Simulation summary

DFT-r2SCAN gives Ti3Rh6Sn2Ge [Immm, no. 71] a S-wave velocity of the polycrystalline material of 2.769 km s⁻¹ and a ΘD (elastic) of 374.7 K.